First-principles data

At the r2SCAN+rVV10 with HSE06 band edges level, a hexagonal LaCu2(0001) contact to hexagonal AlN(11-20), fit 2 (remark: this method failed a lab check: a barrier's change between two metals on one substrate) shows an electron barrier of 2.65 eV and a hole barrier of 3.00 eV.
At the r2SCAN+rVV10 with HSE06 band edges level, 1L WSSe (Se side down) contacted by Os(0001) (remark: this method failed a lab check: a barrier's change between two contacts, against spectra) shows an electron barrier of 0.852 eV and a hole barrier of 1.08 eV.
According to r2SCAN+rVV10 with HSE06 band edges, a fcc Ag(100) contact to hexagonal BeO(11-20), fit 2 (remark: this method failed a lab check: a barrier's change between two metals on one substrate) has an electron barrier of 4.63 eV and a hole barrier of 4.97 eV.
At the r2SCAN with HSE06 band edges level, a Ni2Ge/In2AsP(110) stack (remark: this method failed a lab check: a barrier's change between two contacts on one III–V crystal; this method failed a lab check: a barrier's change between two nitrides or other such compounds on Si or Ge) shows an electron barrier of -0.0148 eV and a hole barrier of 0.766 eV.
According to r2SCAN+rVV10 with HSE06 band edges, an α-Pt2Si(101) contact to hexagonal InN(10-10) (remark: this method failed a lab check: a barrier's change between two metals on one substrate) has an electron barrier of -0.556 eV and a hole barrier of 1.24 eV.
According to r2SCAN+rVV10 with HSE06 band edges, a fcc Au(100) contact to cubic MgAl2O4(100), fit 3 (remark: this method failed a lab check: a barrier's change between two metals on one substrate) has an electron barrier of 3.38 eV and a hole barrier of 3.89 eV.
At the r2SCAN with HSE06 band edges level, an ErAs/Ge(111) stack (remark: this method failed a lab check: a barrier's change between two nitrides or other such compounds on Si or Ge; 4f levels left out) shows an electron barrier of 0.0153 eV and a hole barrier of 0.637 eV.
According to r2SCAN+rVV10 with HSE06 band edges, Fm-3m Th(111) on P63mc AlN(0001)A (remark: this method failed a lab check: a barrier's change between two metals on one substrate) has an electron barrier of 2.61 eV and a hole barrier of 3.04 eV.
According to r2SCAN+rVV10 with HSE06 band edges, P63/mmc NiSb(10-11) on Fm-3m NaCl(100), fit 2 (remark: this method failed a lab check: a barrier's change between two metals on one substrate) has an electron barrier of 2.25 eV and a hole barrier of 4.44 eV.
At the r2SCAN with HSE06 band edges level, a ScSi/BeTe(001) stack (remark: this method failed a lab check: a barrier's change between two contacts on one III–V crystal; this method failed a lab check: a barrier's change between two nitrides or other such compounds on Si or Ge) shows an electron barrier of 1.37 eV and a hole barrier of 1.04 eV.
At the r2SCAN with HSE06 band edges level, a Pt/GaAs(110) stack (remark: this method failed a lab check: a barrier's change between two contacts on one III–V crystal; this method failed a lab check: a barrier's change between two nitrides or other such compounds on Si or Ge) shows an electron barrier of 0.695 eV and a hole barrier of 0.530 eV. Experimentally, Pt on GaAs has a Schottky barrier for electrons of 0.98 eV (n-type, cleaned in sealed N2 ambient, diode I-V) and a Schottky barrier for holes of 0.48 eV (p-type, vacuum-cleaved surface, capacitance-voltage).
At the r2SCAN+rVV10 with HSE06 band edges level, lithium niobate-structured LiNbO3(11−20) with a Re(0001) overlayer shows an electron barrier of 1.24 eV.
At the r2SCAN+rVV10 with HSE06 band edges level, a tetragonal MoO2(001) contact to tetragonal HfO2(001) (remark: this method failed a lab check: a barrier's change between two metals on one substrate) shows an electron barrier of 2.93 eV and a hole barrier of 3.37 eV.
According to r2SCAN+rVV10 with HSE06 band edges, a CsCl-type TmTl(100) contact to orthorhombic CaTiO3(010), fit 4 (remark: this method failed a lab check: a barrier's change between two metals on one substrate; 4f levels left out) has an electron barrier of 0.105 eV and a hole barrier of 3.82 eV.
According to r2SCAN+rVV10 with HSE06 band edges, a cubic ScPt(110) contact to TiO2(110) (P42/mnm) (remark: this method failed a lab check: a barrier's change between two metals on one substrate) has an electron barrier of 0.397 eV and a hole barrier of 2.98 eV.
According to r2SCAN with HSE06 band edges, a CaSi/InAs(001) stack (remark: this method failed a lab check: a barrier's change between two contacts on one III–V crystal; this method failed a lab check: a barrier's change between two nitrides or other such compounds on Si or Ge) has an electron barrier of -0.741 eV and a hole barrier of 0.990 eV.